Calculated properties

Calculations on AgCu₂Ru (P3m1) with DFT-PBEsol yield a calculated energy band gap of 0.00 eV.
Calculations on half-Heusler SnIrNb with HSE12s yield a calculated energy band gap of 1.34 eV.
Calculations on Co₆AlP₄ (P6̄m2) with hybrid DFT (HSE06) yield a calculated energy band gap of 0.00 eV.
Calculations on HfTaSi (Fmmm) with hybrid DFT (HSE06) yield a calculated energy band gap of 0.00 eV.